Crystal, System, Theory, Remark, Result
"TiN(111), with a full layer of F in the places of the next N", surface F atom (bonded to 3 Ti; level with the surface's top heavy atom; one of 12 alike), r2SCAN on r2SCAN+rVV10 geometries, an idealized termination, "ground-state partial charge on F from Bader analysis -0.79 e; F Bader charge (core-hole state, incl. hole charge) -0.06 e"
single sodium atom on free-standing graphene with a C monovacancy under a 6% biaxial tensile strain, -, RPBE on r2SCAN+rVV10 geometries, the same calculation in r2SCAN+rVV10 missed its lab check; the saddle is unconfirmed, saddle-point energy for permeation relative to the free atom 1.17 eV; energy at the top of the pass-through path measured from the adatom state on the pristine monolayer 2.18 eV
fluorine-on-oxygen substitutional defect in amorphous indium-gallium-zinc oxide (In:Ga:Zn molar ratio of 3:1:2), "O site, originally CN = 3 with r(O–In) = 2.07, 2.13, 2.15 Å, EC − EF = 0, w.r.t. ½F2 and ½O2", r²SCAN, "a learned potential made the glass; not checked against measurements; one site in one model; the ion has left its site, so it's more like an interstitial near a neutral vacancy", E_f (q = -1) 0.23 eV
(111)-oriented BaF2 surface, "reaction Ba* + F* + SiI4(g) → BaI* + SiFI3(g) at a top Ba atom (originally bonded to 7 F), lateral cell area of 1.48 nm²", r2SCAN+rVV10, not checked against measurements, ligand uptake energy (negative = exothermic) -0.95 eV
(212) twinning boundary in β-phase Sn, -, RPBE, not checked against measurements; may depend on the cell's size; the boundary is a wide layer, "work of separation, W_sep 0.47 J/m²"
"hydroxylated monoclinic HfO2(-111), with 2.3 terminal OH and 2.3 bridging OH per nm²", "reaction Ru(chd)(CO)3 → Ru(chd)(CO)2* + CO (neutral ligand's displacement; chd = 1,3-cyclohexadiene), 1.31 nm² cell", transition-state theory on rev-vdW-DF2//r2SCAN+rVV10, not checked against measurements, "base-10 logarithm of the rate constant (s⁻¹) at 100 °C, with the adsorbed state as the initial state -3.2; base-10 logarithm of the rate constant (s⁻¹) at 200 °C, with the adsorbed state as the initial state 0.4; base-10 logarithm of the rate constant (s⁻¹) at 300 °C, with the adsorbed state as the initial state 2.7; base-10 logarithm of the rate constant (s⁻¹) at 400 °C, with the adsorbed state as the initial state 4.4"
"Ru(0001), with a quarter layer of O in hcp hollows (2×2)", "intact adsorbed MeSH, coverage 0.99 per nm²", r2SCAN on r2SCAN+rVV10 geometries, -, electron work function (EWF) with adsorbate 4.41 eV
CH3C(CH)O(ads) → CH3C(C)O(ads) + H(ads) on the Rh(111) surface, -, RPBE//rev-vdW-DF2, not checked against measurements, "reaction energy E_rxn, non-interacting separate adsorbates 0.16 eV"
atomic Si(ads) on the Si-terminated (011) plane of MnP-type PdSi, most stable bulk-truncated termination, r²SCAN, this method missed its lab check on pure metals' adatoms; this ideal face wouldn't be stable in equilibrium, Em (∥ [100]) 0.71 eV; migration energy barrier transverse to [100] 0.68 eV
CHF3 adsorbate on β-phase Si3N4(0001) with 6.0 F and 6.0 NH per nm², "undissociated, 0.67 molecules/nm²", r2SCAN+rVV10, not checked against measurements, ΔE_ads (negative means binding) -0.35 eV
the gas-phase dissociative ionization e⁻ + CrO2F → CrO2 + F⁺ + 2 e⁻, -, CCSD(T)//ωB97X-D3(BJ), not checked against measurements; some of this molecule's thresholds have a large triples correction; spin-contaminated, minimum energy thermochemically required for the reaction at 0 K 22.36 eV
Ir(100) slab with a single Ga-for-Ir substitution at 1.8 Å depth, -, r2SCAN+rVV10 on rescaled rev-vdW-DF2 geometries, "the same calculation in rev-vdW-DF2 missed its lab check on pure metals; the real surface reconstructs, unlike this one", "reaction energy of Ga-for-Ir substitution by GaH3 gas, with 3/2 H2(g) and solid Ir as by-products -2.03 eV; solute segregation energy (zero at the corresponding site 3.8 Å deep, negative where this site is more stable) -0.09 eV"